r²SCAN gives Cu3Au3Zn2 (Immm, #71) a DOS at EF with SOC of 0.23 per eV per atom.

r2SCAN+rVV10 predicts that C13H17NO3 (Cc, #9) has a distance to the convex hull of 148 meV atom⁻¹, a cohesive energy of the solid of 4.76 eV atom⁻¹ and a D_calc of 1.31 g/cm3.

r2SCAN+rVV10 gives TiAt2Br (Amm2) an effective electron mass in the c direction of 1.8 m_e, a me*[010] of 4.2 m_e and an electron effective mass along [100] of 18 m_e.

r²SCAN predicts that Sc4AlSnN2 (P-6m2, #187) has a L* value of 75, a CIELAB a* (+ red, − green) of 1, a b* coordinate in CIELAB colour space of 4 and a CIELAB chroma C* of 4.